Calculated properties

NiS (10-11) (R3m)/Ba4As2O (101) (I4/mmm) junction; r²SCAN+rVV10; shortest interatomic distance across the interface: 2.30 angstrom; interface dipole: 3.34 eV
Nd (0001) (P63/mmc)/RuGa2 (010) (Fddd) junction; r²SCAN+rVV10; shortest interatomic distance across the interface: 2.87 angstrom; interface dipole: -1.52 eV
Pd4S (001) (P-421c)/ZnGa2S4 (100) (I-4) junction; r²SCAN+rVV10; shortest interatomic distance across the interface: 2.32 angstrom; interface dipole: -1.16 eV
WN (0001) (P-6m2)/Tm2O2S (0001) (P-3m1) junction; r²SCAN+rVV10; shortest interatomic distance across the interface: 2.05 angstrom; interface dipole: 2.14 eV